Compound; Space group; Theory; Remark; ΔE relative to Pnnm [meV atom⁻¹]
InS (indium monosulfide); Pnma; RPBE; doubtful: it includes the strain energy of another functional's geometry; 122.3
SrCl2 (strontium chloride); I4_1/amd; DFT (PBE); doubtful: it includes the strain energy of another functional's geometry; 9.08